Computed values

r2SCAN+rVV10 run on silicon (100)-(2×1) with a single hydrogen on each dimer atom, etch step (*Si)SiBr3 + Br(g) → *Si• + SiBr4(g) (Br• breaking the last Si-Si back bond; once the site has reacted with 2 HBr), 1.18 nm^2 surface supercell (remark: not checked against measurements; without the halogen atom's spin-orbit coupling) finished: E_ads of the reactant prior to reaction (more negative = stronger binding) = -0.44 eV, ΔE (separated reactants → separated products) = -1.65 eV
HSE06-D3(BJ)//r2SCAN+rVV10 run on OH-terminated α-cristobalite SiO₂(101) with 4.9 OH nm⁻² as single silanols, reaction Mg-O-H* + TiCl4 → Mg-O-TiCl3* + HCl (next cycle's ligand exchange; following O-H* + MgCp2 → O-Mg(C5H5)* + CpH and then O-Mg(C5H5)* + H2O → O-Mg(OH)* + CpH; the grafted Mg is bonded to two O and one OH of the surface), slab area 1.63 nm² per cell (remark: not checked against measurements; includes a rearrangement of the surface; other bonds change too; the reference surface relaxed to a lower form; the starting fragment isn't quite the equation's) finished: E(pre-reaction complex) − E(surface) − E(gas-phase reactant) = -1.45 eV
ωB97M-V//r2SCAN+rVV10 with a CCSD(T) cluster correction run on β-Si3N4(0001) with 6.0 F and 6.0 NH per nm², ligand transfer F* + SiHCl(CH3)2 → Cl* + SiHF(CH3)2, which hands Cl to a top Si atom (originally bonded to 3 N and 1 F), 1.50 nm² cell (remark: not checked against measurements) finished: E_ads of the reactant prior to reaction (more negative = stronger binding) = -0.57 eV, ΔE (separated reactants → separated products) = 0.24 eV, final-state energy before desorption, relative to the separated reactants = -0.25 eV, desorption energy of the volatile product = 0.49 eV
ωB97M-V//r2SCAN+rVV10 with a CCSD(T) cluster correction run on H-passivated Ge(111), reaction Ga(CH3)3(g) + H* → Ga(CH3)2* + CH4(g) (exchange with a surface group; the two bonds swap partners) at a surface Ge atom, periodic surface cell, 1.25 nm² (remark: not checked against measurements) finished: adsorption energy before reaction, E(adsorbed) − E(separated) = -0.43 eV, energy of the separated products relative to the separated reactants = -1.13 eV, product-complex energy relative to the separated reactants (products adsorbed, not yet desorbed) = -1.31 eV, desorption energy of the gas-phase product = 0.18 eV